Calculations on Zn replacing Ti in rutile (titanium dioxide) (total spin moment of 1 μB in the -1 charge state and 0 μB in the -2 charge state) with DD-r²SCAN (remark: one charge is never the lowest (negative U); depends on the cell's size; such values missed their lab check) yield an effective phonon energy (charge -1, along the -1/-2 configuration coordinate) of 31 meV, a relaxation energy (charge -2, from the geometry of charge -1) of 1.46 eV, a Huang Rhys factor (charge -2, from the geometry of charge -1) of 37, an effective phonon energy (charge -2, along the -1/-2 configuration coordinate) of 36 meV and an emission width at 0 K (electron capture at charge -1) of 0.56 eV.
With HSE, we obtain for the complex formed by S replacing As and the As vacancy in zinc-blende gallium arsenide (total spin moment of 1 μB in the +1 charge state and 0 μB in the 0 charge state) (remark: one charge is never the lowest (negative U); one vibration describes it poorly; such values missed their lab check) an effective phonon energy (charge +1, along the +1/0 configuration coordinate) of 8 meV, a Huang Rhys factor (charge 0, from the geometry of charge +1) of 33, an effective phonon energy (charge 0, along the +1/0 configuration coordinate) of 11 meV and an emission width at 0 K (electron capture at charge +1) of 0.06 eV.
With r²SCAN, we obtain for Tc on Si's site in beta-Si3N4 (P63/m) (net spin 1 μB at charge +2 and 2 μB at charge +1) (remark: one charge would lose its carrier to a band; such values missed their lab check) an effective phonon energy (charge +2, along the +2/+1 configuration coordinate) of 40 meV, a relaxation energy (charge +1, from the geometry of charge +2) of 0.63 eV, a Huang Rhys factor (charge +1, from the geometry of charge +2) of 12, an effective phonon energy (charge +1, along the +2/+1 configuration coordinate) of 42 meV and an emission width at 0 K (electron capture at charge +2) of 0.50 eV.
With HSE, we obtain for B replacing C in 3C-silicon carbide (total spin moment of 2 μB in the +1 charge state and 1 μB in the 0 charge state) (remark: such values missed their lab check) an effective phonon energy (charge +1, along the +1/0 configuration coordinate) of 54 meV, a relaxation energy (charge 0, from the geometry of charge +1) of 0.38 eV, a Huang Rhys factor (charge 0, from the geometry of charge +1) of 5.3, an effective phonon energy (charge 0, along the +1/0 configuration coordinate) of 65 meV and an emission width at 0 K (electron capture at charge +1) of 0.40 eV.
With HSE, we obtain for the complex formed by a substitutional In dopant and O in an interstitial position in diamond cubic silicon (total spin moment of 1 μB in the 0 charge state and 0 μB in the -1 charge state) (remark: the pair isn't bound at some charges; one vibration describes it poorly; such values missed their lab check) an effective phonon energy (charge 0, along the 0/-1 configuration coordinate) of 22 meV, a Huang Rhys factor (charge -1, from the geometry of charge 0) of 14, an effective phonon energy (charge -1, along the 0/-1 configuration coordinate) of 25 meV and an emission width at 0 K (electron capture at charge 0) of 0.08 eV.
Calculations on Al on Ga's site next to Be on Ga's site in wurtzite GaN (P63mc) (net spin 1 μB at charge 0 and 0 μB at charge -1) with HSE (remark: such values missed their lab check) yield an effective phonon energy (charge 0, along the 0/-1 configuration coordinate) of 36 meV, a relaxation energy (charge -1, from the geometry of charge 0) of 1.19 eV, a Huang Rhys factor (charge -1, from the geometry of charge 0) of 22, an effective phonon energy (charge -1, along the 0/-1 configuration coordinate) of 50 meV and an emission width at 0 K (electron capture at charge 0) of 0.45 eV.
With r²SCAN, we obtain for the complex formed by N replacing O and the O vacancy in monoclinic hafnia (#14) (3-fold Hf-coordinated O site (mean distance 2.08 Å) and 3-fold Hf-coordinated O site (mean distance 2.08 Å), total magnetic moment 0 μB for q = +3 and 1 μB for q = +2, metastable configuration for q = +3) (remark: one charge is never the lowest (negative U); one vibration describes it poorly; such values missed their lab check) an effective phonon energy (charge +3, along the +3/+2 configuration coordinate) of 54 meV, a Huang Rhys factor (charge +2, from the geometry of charge +3) of 99 and an effective phonon energy (charge +2, along the +3/+2 configuration coordinate) of 35 meV.
With r²SCAN, we obtain for N replacing O in rock-salt magnesium oxide (total spin moment of 1 μB in the +2 charge state and 2 μB in the +1 charge state) (remark: one charge is never the lowest (negative U); a lower electronic state was found; one vibration describes it poorly; one charge would lose its carrier to a band; such values missed their lab check) an effective phonon energy (charge +2, along the +2/+1 configuration coordinate) of 90 meV, a Huang Rhys factor (charge +1, from the geometry of charge +2) of 120 and an effective phonon energy (charge +1, along the +2/+1 configuration coordinate) of 45 meV.
With r²SCAN, we obtain for Al on Si's site next to Sn on Si's site in alpha-quartz SiO2 (P3221) (net spin 1 μB at charge 0 and 0 μB at charge -1) (remark: the pair isn't bound at some charges; such values missed their lab check) an effective phonon energy (charge 0, along the 0/-1 configuration coordinate) of 26 meV, a relaxation energy (charge -1, from the geometry of charge 0) of 0.89 eV, a Huang Rhys factor (charge -1, from the geometry of charge 0) of 20, an effective phonon energy (charge -1, along the 0/-1 configuration coordinate) of 32 meV and an emission width at 0 K (electron capture at charge 0) of 0.59 eV.
With HSE, we obtain for Be replacing Al in w-aluminum nitride (total spin moment of 1 μB in the 0 charge state and 0 μB in the -1 charge state) (remark: such values missed their lab check) an effective phonon energy (charge 0, along the 0/-1 configuration coordinate) of 46 meV, a relaxation energy (charge -1, from the geometry of charge 0) of 1.29 eV, a Huang Rhys factor (charge -1, from the geometry of charge 0) of 19, an effective phonon energy (charge -1, along the 0/-1 configuration coordinate) of 64 meV and an emission width at 0 K (electron capture at charge 0) of 0.56 eV.
With HSE, we obtain for Sc replacing Zr in m-zirconium dioxide (total spin moment of 2 μB in the +1 charge state and 1 μB in the 0 charge state, with a metastable structure in the 0 charge state) (remark: the same atoms are lower as another defect; such values missed their lab check) an effective phonon energy (charge +1, along the +1/0 configuration coordinate) of 31 meV, a relaxation energy (charge 0, from the geometry of charge +1) of 1.15 eV, a Huang Rhys factor (charge 0, from the geometry of charge +1) of 28, an effective phonon energy (charge 0, along the +1/0 configuration coordinate) of 35 meV and an emission width at 0 K (electron capture at charge +1) of 0.47 eV.
Calculations on interstitial H next to interstitial O in bixbyite In2O3 (Ia-3) (net spin 1 μB at charge +2 and 0 μB at charge +1, in a metastable form at charge +2) with r²SCAN (remark: the pair isn't bound at some charges; one charge would lose its carrier to a band; such values missed their lab check) yield an effective phonon energy (charge +2, along the +2/+1 configuration coordinate) of 22 meV, a relaxation energy (charge +1, from the geometry of charge +2) of 1.09 eV, a Huang Rhys factor (charge +1, from the geometry of charge +2) of 27, an effective phonon energy (charge +1, along the +2/+1 configuration coordinate) of 37 meV and an emission width at 0 K (electron capture at charge +2) of 0.50 eV.
Calculations on Cu on Ti's site in tetragonal SrTiO3 (I4/mcm) (net spin 1 μB at charge +2 and 0 μB at charge +1) with r²SCAN (remark: depends on the cell's size; may include a distortion of the host itself; such values missed their lab check) yield an effective phonon energy (charge +2, along the +2/+1 configuration coordinate) of 27 meV, a relaxation energy (charge +1, from the geometry of charge +2) of 0.92 eV, a Huang Rhys factor (charge +1, from the geometry of charge +2) of 23, an effective phonon energy (charge +1, along the +2/+1 configuration coordinate) of 31 meV and an emission width at 0 K (electron capture at charge +2) of 0.51 eV.
With HISS, we obtain for Cr replacing Ga in CuAu-I ordered In$_{0.5}$Ga$_{0.5}$As (total spin moment of 3 μB in the 0 charge state and 4 μB in the -1 charge state) (remark: such values missed their lab check) an effective phonon energy (charge 0, along the 0/-1 configuration coordinate) of 13 meV, a relaxation energy (charge -1, from the geometry of charge 0) of 0.16 eV, a Huang Rhys factor (charge -1, from the geometry of charge 0) of 12, an effective phonon energy (charge -1, along the 0/-1 configuration coordinate) of 13 meV and an emission width at 0 K (electron capture at charge 0) of 0.11 eV.
With DD-r²SCAN, we obtain for La on Zr's site next to a vacancy of O in HfZrO4 (Pc) (on the O site with 1 Hf + 2 Zr neighbours at a mean 2.11 Å, net spin 1 μB at charge +2 and 0 μB at charge +1) (remark: such values missed their lab check) an effective phonon energy (charge +2, along the +2/+1 configuration coordinate) of 29 meV, a relaxation energy (charge +1, from the geometry of charge +2) of 1.44 eV, a Huang Rhys factor (charge +1, from the geometry of charge +2) of 41, an effective phonon energy (charge +1, along the +2/+1 configuration coordinate) of 31 meV and an emission width at 0 K (electron capture at charge +2) of 0.59 eV.
Calculations on Al replacing Ge in α-quartz germania (#152) (total spin moment of 1 μB in the 0 charge state and 0 μB in the -1 charge state) with r²SCAN (remark: such values missed their lab check) yield an effective phonon energy (charge 0, along the 0/-1 configuration coordinate) of 25 meV, a relaxation energy (charge -1, from the geometry of charge 0) of 0.68 eV, a Huang Rhys factor (charge -1, from the geometry of charge 0) of 16, an effective phonon energy (charge -1, along the 0/-1 configuration coordinate) of 32 meV and an emission width at 0 K (electron capture at charge 0) of 0.47 eV.